Computed values

r2SCAN run on Ba3RhC3N3 [P63/m, no. 176], ε = +1.6% along [11-20], all other strain components zero finished: ⟨dNN⟩ = 1.767 angstrom, min. Ba–1NN distance = 2.783 angstrom, longest Ba bond length in the first coordination shell = 3.608 angstrom